First-principles data

DFT-PBEsol gives MoTa<sub>3</sub>Ge<sub>2</sub>C<sub>2</sub> in P3m1 a c<sub>33</sub> of 315.6 GPa, a c<sub>44</sub> of 183.8 GPa, a Voigt-Reuss-Hill Poisson ratio ν<sub>VRH</sub> of 0.294, an isotropic aggregate V<sub>P</sub> of 5.526 km s⁻¹, a polycrystalline shear wave velocity of 2.983 km s⁻¹ and a Debye temperature derived from elastic moduli of 414.4 K.